{"formula": "the transition state for diffusion of O into the Ru(0001) surface", "case": "1.7 O atoms/nm², between its most stable site on the surface and that up to 2.15 Å deep", "xc": "rev-vdW-DF2", "wavenumber ν̃ of the lower of two localised O modes across the path in a static lattice [cm⁻¹]": 461, "O vib. freq. (fixed host, higher of 2 modes ⊥ to path) [cm⁻¹]": 666}
{"formula": "atomic O on the W(110) surface", "case": "1.8 O atoms/nm², most stable site", "xc": "rev-vdW-DF2", "ν_min(O) (lowest of 3 modes, fixed host) [cm⁻¹]": 334, "frequency ν of the second stiffest of the three localized O modes with the host held fixed [cm⁻¹]": 360, "vibrational wavenumber of O in the frozen host (highest of its three modes) [cm⁻¹]": 513}